Simulation summary

A (010) film of Ga3Sn (about 8 Å thick (on the ordered crystal's own axes), with Pb for the outermost Sn) was studied in PBE, where its work function equals 4.02 eV.
Cu3Au-type LiAu3 was studied in PBE, where its mean Fermi velocity equals 8.219 10⁵ m/s.